DFT results

indium zinc oxide (amorphous, 1 In per 3 Zn), In atom (bonded to 5 O; to 6 O without the defect; 2.21 Å from the defect) at an O vacancy (charge 0; the missing O was bonded to 1 In and 3 Zn; nearest metals Zn at 1.7 Å, Zn at 1.9 Å, In at 2.2 Å, Zn at 2.4 Å and Zn at 3.1 Å) by DFT-r2SCAN (remark: not checked against measurements; a learned potential made the glass; it may ionize in a larger cell; with the core hole its sign may differ) => initial-state In 1s binding-energy shift (relative to its element's mean in the defect-free film) 0.59 eV, initial-state In 1s binding-energy shift (relative to the same atom without the defect) 0.25 eV